Calculated properties

Calculations on NdPdAg4As2 (space group P2_1/m) with r2SCAN yield a cell volume per atom of 19.2 Å^3/atom.
With HSE06, we obtain for Re3Se3SBr (space group P-1) a calculated E_gap of 1.56 eV.